Simulation summary

Formula & Space group & Method & Result \\
\hline
Lu2Hf3Si4 & Pnma & DFT-r2SCAN & calculated density 9.72 g cm⁻³; E$_{hull}$ (compound itself excluded from the hull) 14 meV/atom; cohesive energy 6.01 eV per atom; density of states at the Fermi level 0.63 per eV per atom \\
Sc$_4$GeSi$_2$Te & Cmcm & r2SCAN+rVV10 & E$_f$ -1.00 eV per atom \\